| Formula | Space group | System | Functional | Remark | Result |
|---|---|---|---|---|---|
| Si(100)-(2×1), with one F on each dimer atom | - | etch step (*Si)2(*SiF)SnF + HF(g) → (*Si)2SnF2 + *SiHF (HF breaking the Sn-Si dimer bond; Sn in place of the reacting Si atom), 1.18 nm² cell | r2SCAN+rVV10 | not checked against measurements | ΔE_ads prior to reaction (< 0 when bound) -0.38 eV; reaction energy from separated reactants to product -0.68 eV |
| amorphous In₂O₃ | - | O atom (bonded to 4 In; 2.74 Å from the defect) at an O vacancy holding two H (charge 0; as two H on metals; the missing O was bonded to 4 In; nearest metals In at 1.8 Å, In at 2.4 Å, In at 2.5 Å, In at 3.1 Å and In at 3.7 Å) | LAK on r2SCAN geometries | such values missed their lab check; a learned potential made the glass | ¹⁷O quadrupole coupling C_Q (eQV_zz/h) -1.46 MHz |
| InGaZnO4 | P2/m | Si on Ga's site next to interstitial O, Ga and Zn ordered in rows, charge +1, on the O site with 1 Ga at 1.94 Å and 3 In at 2.21 to 2.23 Å, atom: Si with 5 O at 1.70 to 1.81 Å, part of the defect | r2SCAN ΔSCF | such values missed their lab check; the frozen core may make Si's shifts 10 to 20% too large | Si 2p BE shift referenced to the silicon-on-gallium defect with charge +1 0.26 eV; initial-state contribution to the Si 2p core-level shift relative to substitutional Si on the Ga site in charge state +1 0.37 eV; final-state contribution to the Si 2p core-level shift relative to Si on the Ga site in charge state +1 -0.11 eV |
| Sb 5-atom cluster on α-cristobalite SiO₂(101) with 4.9 F per square nanometre | - | putative global minimum, unreacted with the surface | rev-vdW-DF2 | the same calculation in r2SCAN+rVV10 missed its lab check | average adatom–adatom binding energy per atom of the cluster, isolated-adatom reference (positive = attractive) 2.20 eV; binding energy of one atom to the rest of the adsorbed cluster, relative to an isolated adatom (positive if bound) 1.62 eV; binding energy per atom relative to free atoms (positive = bound) 2.36 eV; splitting energy into 3-atom + 2-atom adsorbed clusters 2.23 eV |
| amorphous HfO₂ surface bearing 6.7 OH groups per nm² | - | reaction InMe3 → InMe2* + Me* (InMe3 = trimethylindium), 1.19 nm² surface unit cell | ωB97M-V//r2SCAN+rVV10 | not checked against measurements; one patch of a glass that a learned potential made | ΔE_rxn (separated reactants → adsorbed products) -0.99 eV |
| the reaction SiBrCl2* → SiCl2* + Br* on Si-terminated TiSi(210) (axes b < c < a) | - | - | rev-vdW-DF2 | this method missed its lab check | activation barrier relative to the adsorbed reactant 0.07 eV |
| baddeleyite (zirconia) | - | interstitial hydrogen neighboring the oxygen self-interstitial (Hᵢ–Oᵢ), q = +1, 3-coordinate O site, point group C1 | HSE06 at r2SCAN's lattice | - | d(H–O) at the defect 0.971 Å; H···O distance from the defect H atom to the nearest acceptor it points toward 1.895 Å; O-O bond distance at the defect site 1.452 Å |
| clean TiN(100) | - | tetrakis(dimethylamido)molybdenum adsorbed on a full inhibitor layer of acetylacetone (enol) (bound by Hacac → C5H7O2* + ½ H2; 3.4 per nm²), 1.78 nm² surface unit cell | rev-vdW-DF2//r2SCAN+rVV10 | not checked against measurements; its electronic state is in doubt | adsorption energy for molecular (undissociated) adsorption, negative if favourable -0.49 eV |
| amorphous In-Ga-Zn oxide (In:Ga:Zn = 3:1:1) | - | O atom (bonded to 2 In and 2 Ga; 3.99 Å from the defect) at interstitial H (charge -1; as H on metal; nearest metals In at 2.0 Å, In at 2.0 Å, In at 2.8 Å, In at 2.9 Å and In at 3.0 Å) | r²SCAN | not checked against measurements; a learned potential made the glass; usually not the lowest form at this charge; includes a lasting rearrangement of the glass; without the cell's charged background, about 0.2 eV higher per unit of positive charge; with the core hole its sign may differ | initial-state O 1s core-level binding energy shift relative to the O average in the defect-free film -0.12 eV; O 1s binding energy shift in the initial-state approximation, relative to the same atom without the defect -0.08 eV |
| formation of the SiH₃⁺/PH⁻ ion pair in electron collisions with free PH(SiH₃) molecules | - | - | B2GP-PLYP-D3(BJ)//ωB97X-D3(BJ) | not checked against measurements | 0 K thermochemical threshold energy 9.89 eV |
| hydroxylated α-Al₂O₃(0001) surface with 15.3 bridging OH groups per nm² | - | gain peak (mostly the O-H stretch of weakly hydrogen-bonded OH bonded to two Al; the higher in wavenumber of 2 such) in the infrared difference spectrum (after less before, reacting groups only, field normal to the surface, 20 cm-1 line width) of the step O-H* + SiMe2(NMe2)2 → O-SiMe2(NMe2)* + HNMe2, 1.4 nm² supercell | r2SCAN+rVV10 | such values missed their lab check in r2SCAN+rVV10; the product may have lower forms | harmonic frequency ω 3893 cm⁻¹ |
| BaPtSn₃ | I4mm, #107 | after r2SCAN structural relaxation | r2SCAN with spin–orbit coupling | - | ρλ along the a axis at constant λ 22.3 ×10⁻¹⁶ Ω m²; ρ₀λ product along c (constant mean free path approximation) 26.2 ×10⁻¹⁶ Ω m²; ρ×λ figure of merit (constant mean free path, from the isotropic average of the conductivity tensor) 23.4 ×10⁻¹⁶ Ω m² |
| the Σ83 (119)[1-10] symmetric tilt grain boundary in fcc Cu | - | - | RPBE | the same calculation in r2SCAN missed its lab check; may depend on the cell's size | grain boundary energy per unit area 0.584 J m-2 |
| interstitial N in a stack of amorphous HfO2 between TiN(111) electrodes with 5.2 more O per nm² | - | 1.6 Å from the electrode's outer plane at interface 1, 8.6×10¹³ per cm² | r²SCAN | one site in one model; the defect moves or rebonds away from this site | Bader electrons gained by the electrode from the defect -0.42; shortest bond length of the N atom, to Hf 2.07 Å; Bader partial charge of N -1.78 e |
| fcc Cu(111)/TiN(111)/fcc Cu(111) junction with 15 atomic layers of N-terminated rock-salt TiN | - | bottom-up layer order, 13:9:13 surface meshes in the common cell, largest strain 1%, in-plane misorientation of close-packed rows 14° between layers 1 and 2 and 14° between layers 2 and 3, crystal axes of the two leads aligned | r²SCAN | an idealized interface | interface spacing between the bottom Cu and TiN 1.76 Å; nearest-neighbour Cu–N spacing (minimum) between the underlying Cu and the TiN 1.91 Å; nearest-neighbour Cu–Ti spacing (minimum) between the underlying Cu and the TiN 2.79 Å |
| Ru (ruthenium) | P6₃/mmc, #194 | (0001) cleavage through a layer of substitutional S on Ru sites, sulfur sheet concentration 3.95/nm², equivalent to 1 in every 4 primitive planar cells, neutral supercell, split at an interlayer distance of 2.13 Å | r2SCAN+rVV10 on r2SCAN geometries | not checked against measurements | relaxed work of separation W_sep (both surfaces combined) 4.98 J m-2 |
| the reaction CNH* → CN* + H* on Si-terminated PtSi(011) (axes b < a < c) | - | - | harmonic transition-state theory on r2SCAN+rVV10//rev-vdW-DF2 | the same calculation in rev-vdW-DF2 missed its lab check on barriers; the saddle is mainly another motion than the bond's breaking | base-10 logarithm of the forward reaction rate constant in s⁻¹ at 200 °C 9.5; base-10 logarithm of the forward reaction rate constant in s⁻¹ at 300 °C 10.0; base-10 logarithm of the forward reaction rate constant in s⁻¹ at 400 °C 10.3; lg(k_rev/s⁻¹) at 300 °C, site-normalised, unit coverages -1.0 |
| NbNiP₂ | Pnma, #62 | crystal structure from r2SCAN, cell edges b, a, c in order of increasing length | r2SCAN with spin–orbit coupling | - | ρλ along the a axis at constant λ 22.4 ×10⁻¹⁶ Ω m²; (ρ₀λ)_b, constant mean free path 25.9 ×10⁻¹⁶ Ω m²; ρ₀λ product along c (constant mean free path approximation) 32.1 ×10⁻¹⁶ Ω m²; ρ×λ figure of merit (constant mean free path, from the isotropic average of the conductivity tensor) 26.2 ×10⁻¹⁶ Ω m² |
| borosilicate glass (Si₃₀B₈O₇₂ model, Si:B = 15:4) | - | one Ar atom, in the ring of 8 Si, 3 B and 11 O forming one cell's limiting constriction, whose centre lies 1.92 Å from the nearest atom of the undistorted network, shortest contact 2.67 Å for Ar···O | r2SCAN+rVV10 | the glass is a bond-switching model | distance covered in the barrier-crossing hop 4.4 Å; largest net host-atom displacement for the hop across the barrier 0.5 Å; barrier height of that single hop above the higher of its two minima, at coarser numerical settings 0.47 eV; barrier height of that single hop above the lower of its two minima, at coarser numerical settings 1.18 eV |
| amorphous Ga-Zn-O with Ga:Zn = 1:5 | - | Zn atom (bonded to 4 O; 3.82 Å from the defect) at interstitial H (charge -1; as a hydroxyl; nearest metals Zn at 2.5 Å, Zn at 2.6 Å, Zn at 2.7 Å, Zn at 3.0 Å and Zn at 3.0 Å) | HSE06 on r2SCAN geometries | such values missed their lab check; a learned potential made the glass; it may ionize in a larger cell; metals trap two of the electrons, and in HSE06 such forms are almost never as stable as charge +1 | ⁶⁷Zn quadrupole coupling constant (C_Q) 29.9 MHz |
| Si–O bond scission in Si(CH₃)₃–OH (low-k SiCOH cluster model) by HF together with H₃O⁺ in water | - | extra explicit H2O: 3, etchant: 1 mol/L, preassociated, pathway: direct, no adduct | ωB97M-V/SMD//B3LYP-D4 | this method missed its lab check | Gibbs free energy of the reactant complex relative to the separated reactants at 25 °C 20.8 kJ mol⁻¹; Gibbs energy of activation Δ‡G with respect to the separate reactants (Si-F forms as Si-O breaks, transfer of 3 H, T = 25 °C) 53.4 kJ mol⁻¹; relative free energy of the product complex (PC) at 25 °C, with the sum of the isolated reactants set to zero -11.5 kJ mol⁻¹ |
| β-Ga₂O₃ (C2/m) containing H_O defects at 9.5×10²⁰ cm⁻³ (1.67% of all O sites) | - | ordered neutral dopants, 3 Ga neighbors (1 tetrahedral), undoped-host lattice (r2SCAN), site sym. m, w/o SOC | LAK on r2SCAN geometries | not checked against measurements; another form is close in energy, and other methods may prefer it | v_doped/v_undoped (band velocity at the Fermi surface, supercell folding corrected) 0.82; spectral weight retained by the unfolded band at EF 82 %; projection of the band onto H atoms at the Fermi surface 0.5 %; wavefunction weight of the undoped band on the replaced atom at kF 0.8 % |
| gaseous MoO(OH)2 | - | name: dihydroxooxomolybdenum | CCSD(T)//ωB97X-D3(BJ) | not checked against measurements | anion VDE 1.52 eV |
| reaction Hdmap* → dmap* + H* on Al/Ni-terminated NiAl(110) | - | Hdmap: 1-dimethylamino-2-propanol, dmap: 1-dimethylamino-2-propoxide | RPBE//rev-vdW-DF2 | - | activation barrier relative to the adsorbed reactant 0.81 eV; Ea,app (from the gas-phase reactant) 0.69 eV |
| the gas-phase dissociation InCl3(PMe3) → InCl2(PMe3) + Cl | - | - | B2GP-PLYP-D3(BJ)//ωB97X-D3(BJ) | not checked against measurements | bond dissociation energy D_0 4.03 eV |
| reaction Mo(CH2CHCH2)Cp(CO)* → Mo(CH2CHCH2)(Cp)* + CO* on Mo(321) | - | - | rev-vdW-DF2 | this method puts whole depositions too far uphill | ΔEr (each adsorbed species calculated separately) -0.16 eV |
| SiCl₂F surface species on an MoSi₂(112) slab (tetragonal, Si-terminated) | - | - | rev-vdW-DF2 | - | Bader charge on the adsorbate (net) -0.31 e; adsorbate-induced work function change, one adsorbate per 1.24 nm² 0.49 eV; upper end of the adsorbate's harmonic vibrational spectrum 847 cm⁻¹ |
| elementary step OH* → H* + O* on C49-TiSi₂(021) with Si termination (cell axes a < c < b) | - | - | optB88-vdW//rev-vdW-DF2 | the same calculation in rev-vdW-DF2 missed its lab check | activation barrier relative to the adsorbed reactant 0.84 eV |
| two-atom system of uncharged He and Be in free space | - | interaction energy as a fraction of the bare internuclear repulsion, lowest state identified | scalar-relativistic r2SCAN | not checked against measurements | screening function at r = 0.05 Å 0.782; screening function at r = 0.07 Å 0.713; screening function at r = 0.1 Å 0.629; screening function at r = 0.125 Å 0.573; screening function at r = 0.15 Å 0.526; screening function at r = 0.2 Å 0.452 |
| the gas-phase reaction SiH3CH3 → CH3 + SiH3 | - | - | a collision-limit estimate on r2SCAN-D4//PBE0-D3(BJ) with Lindemann falloff | not checked against measurements | log10 of an upper bound on the rate constant in s⁻¹ at 300 °C, in 100 Pa of N₂ -13.6 |
| gaseous MgHCl | - | name: chlorohydridomagnesium | PBE0-D3(BJ)//ωB97X-D3(BJ) | not checked against measurements | VIE 10.69 eV; adiabatic ionisation potential (AIP) 10.28 eV; adiabatic electron affinity (EA_a) 0.64 eV; anion VDE 1.27 eV |
| β-silicon nitride | P6₃/m, #176 | selenium atom occupying a nitrogen lattice site (Se_N), charge -3, on the N site with 3 Si at 1.73 to 1.74 Å, atom: Si with 3 N at 1.93 to 2.00 Å, 1 Se at 2.30 Å and 2 Si at 2.47 Å, 1.2 Å from the defect | HSE06 ΔSCF on r2SCAN geometries | such values missed their lab check; the frozen core may make Si's shifts 10 to 20% too large | Si 2p core-electron binding energy shift (ΔCEBE) relative to the pristine lattice -2.56 eV |